Simulation summary

* V-substituted 2H-WSe2 (P63/mmc, 2% of W replaced, N_V = 3.2×10²⁰ cm⁻³), layered crystal in bulk form, neutral dopant superlattice, r2SCAN+rVV10 cell parameters of the undoped host, SOC excluded: TASK on r2SCAN+rVV10 geometries (remark: not checked against measurements) doping-induced valence band edge shift (aligned at the host cores) 0.058 eV, fraction of spectral weight preserved at the valence band edge 95 %, V character of the VBM 6.3 %, ΔEC on doping (host-core aligned) 0.016 eV, unfolded spectral weight of the conduction band minimum 99 %, projection of the CBM state onto V 2.3 %
* single Ru adatom at a B step (with a triangular microfacet) of Ru(0001), with Mg in every third edge site: transition-state theory on r2SCAN+rVV10 with PBEsol's prefactor (remark: this method missed its lab check on barriers; the adatom is metastable, as it's lower once it enters or rearranges the surface; the program warned about an electronic state; functionals disagree on its spin; the slab's magnetism may be an artefact; the added element's arrangement is assumed; the prefactor is assumed, and may be tenfold off) rate constant k(25 °C) per path for descent of the step by the exchange mechanism 1500 s⁻¹, rate constant k(100 °C) per path for descent of the step by the exchange mechanism 110000 s⁻¹, rate constant k(250 °C) per path for descent of the step by the exchange mechanism 1.6e+07 s⁻¹, rate constant k(400 °C) per path for descent of the step by the exchange mechanism 2.4e+08 s⁻¹
* gas-phase EI fragmentation Y(OH) + e⁻ → [OH]⁺ + Y + 2e⁻: CCSD(T)//ωB97X-D3(BJ) (remark: not checked against measurements; an atom's spin-orbit lowering may be too small) thermodynamic threshold (T = 0 K) 18.67 eV
* aqueous conversion of [Mn(OH)2(H2O)3] (distorted trigonal bipyramidal, sextet) to [Mn(OH)2(H2O)] (trigonal planar, sextet), H₂O(l) used to balance the equation: PBE0-D3(BJ)/SMD//B3LYP-D4 with no outer waters (remark: not checked against measurements) standard Gibbs energy difference (products − reactants) at 25 °C 15.0 kJ/mol
* P21/c ZrO2, in-plane cell vectors of the polar phase's (011) plane scaled by -2% biaxial strain, own orientation of lowest energy: r2SCAN+rVV10 (remark: not checked against measurements) direction-averaged clamped-strain static permittivity 21.6, static permittivity normal to the film (at fixed strain, with its long axis at about 45° to the film's normal, its twofold axis in the film's plane and the normal within its acute angle) 19.6, ε∞ (mean) 4.86, lowest principal static dielectric constant at constant strain 16.8, intermediate principal clamped static permittivity ε^S 22.3, highest principal static relative permittivity at constant strain 25.8
* gas-phase reaction Ga(iPr)3 + H2O → Ga(iPr)2(OH) + C3H8: transition-state theory on ωB97M(2)//PBE0-D3(BJ) (remark: not checked against measurements; the barrier from the reactants' complex may be much higher) log10 of the pseudo-first-order rate constant in s⁻¹ at 100 Pa of co-reactant and 200 °C -2.5, log10 of the pseudo-first-order rate constant in s⁻¹ at 100 Pa of co-reactant and 300 °C -1.6, log10 of the pseudo-first-order rate constant in s⁻¹ at 100 Pa of co-reactant and 400 °C -1.0
* the reaction cyclo[CH(O)CHCHCHCHCH]* + O* → cyclo[CCH(O)CHCHCHCH]* + OH* on Mo(111): rev-vdW-DF2 (remark: this method missed its lab check) ΔE‡ from the separately adsorbed reactants 1.49 eV
* alpha-Ti (P63/mmc): LAK (remark: not checked against measurements; the lattice has imaginary phonons at 295 K in one or more functionals) ρ₀λ product along a (constant mean free path approximation) 13.2 ×10⁻¹⁶ Ω m², product of bulk resistivity and electron mean free path for current along c, with constant mean free path 10.8 ×10⁻¹⁶ Ω m², orientation-averaged ρ₀λ figure of merit in the constant-mean-free-path approximation 12.3 ×10⁻¹⁶ Ω m²
* antipolar orthorhombic Pbca Hf0.5Zr0.5O2 with an aluminum cation fraction of 6.25% and a compensating oxygen-vacancy concentration of 1.56% of O sites, epitaxially strained to the (111) plane of the polar phase at 0% biaxial strain, in its own lowest-energy orientation, single Hf15Zr15Al2O63 SQS: DFT-r2SCAN (remark: not checked against measurements) shortest pseudocubic lattice parameter 5.007 angstrom, bpc (apc ≤ bpc ≤ cpc) 5.070 angstrom, largest pseudocubic lattice parameter 5.231 angstrom
* the reaction Al(CH3CH(CH2)CH3)(Me-amd)* → Al(CH3CH(CH2)CH3)* + Me-amd* on Al/Ir-terminated IrAl(110), Me-amd: N,N'-dimethylacetamidinate: harmonic transition-state theory on rev-vdW-DF2 (remark: this method missed its lab check on barriers) log₁₀ of the forward rate constant kf (s⁻¹) at 200 °C 4.5, log₁₀ of the forward rate constant kf (s⁻¹) at 300 °C 5.9, log₁₀ of the forward rate constant kf (s⁻¹) at 400 °C 6.9, lg(k_rev/s⁻¹) at 300 °C, site-normalised, unit coverages 7.5
* tetragonal CaPd2As2 (I4/mmm), structure optimized with r2SCAN: PBEsol + Boltzmann transport with a constant mean free path (remark: not checked against measurements) transverse orbital magnetoresistance Δρ/ρ at Bλ = 100 T nm (averaged over three axes) 0.55 %, transverse orbital magnetoresistance Δρ/ρ at Bλ = 1000 T nm (averaged over three axes) 19 %, orbital Δρ∥/ρ0 averaged over three axes at Bℓ = 100 T·nm 0.22 %, orbital Δρ∥/ρ0 averaged over three axes at Bℓ = 1000 T·nm 9.2 %
* reaction Co(CH2CHCH2)(CO)3(g) → Co(s) + C2H4(g) + 1/2 C2H2(g) + 3 CO(g): ωB97M-V with measured sublimation enthalpies (remark: this method missed its lab check) heat of reaction at 298 K (ΔH) 1.15 eV
* gas-phase electron-impact dissociative ionization PdOCl + e⁻ → O⁺ + PdCl + 2e⁻: PBE0-D3(BJ)//ωB97X-D3(BJ) (remark: not checked against measurements) thermodynamic threshold (T = 0 K) 16.37 eV
* gaseous Zr(OtBu)4, name: tetrakis(tert-butoxo)zirconium: binary-encounter-Bethe (BEB) theory on Hartree-Fock orbitals with an ωB97M-V threshold (remark: not checked against measurements; Hartree-Fock's electronic state may differ from DFT's) Maxwell-averaged electron ionisation rate coefficient ⟨σv⟩ at Te = 2 eV 7.9e-16 m³/s, Maxwell-averaged electron ionisation rate coefficient ⟨σv⟩ at Te = 3 eV 7.2e-15 m³/s, Maxwell-averaged electron ionisation rate coefficient ⟨σv⟩ at Te = 5 eV 5.4e-14 m³/s, Maxwell-averaged electron ionisation rate coefficient ⟨σv⟩ at Te = 10 eV 3.1e-13 m³/s
* SiH3 adsorbed on Si-terminated TaSi2(10-12) precovered with 9.2 Cl per nm², 1.53 nm² cell: rev-vdW-DF2 (remark: the surface itself rearranges; the layer rearranges into a higher form than its reference, and a lower one may exist; may include a further rebuilding of the surface; the layer is metastable) minimum Si-Si bond length between adsorbate and surface 2.32 angstrom, d_min(Si–Ta), adsorbate Si to surface Ta 2.92 angstrom, d_min(H–Ta), adsorbate H to surface Ta 1.94 angstrom, longest Si-H bond length in the adsorbate 1.61 angstrom
* HF2⁻ attack on SiH3-Br in water leading to Si–Br cleavage, associative pathway, 3 additional explicit waters, etchant concentration 1 mol/L: DLPNO-CCSD(T)/CBS//B3LYP-D4 plus ωB97M-V/SMD solvation (remark: this method missed its lab check; the change with temperature is unreliable; rough, as its top isn't a saddle) log10 of the per-bond transition state theory rate in s⁻¹ at 80 °C in 1 M etchant 7.3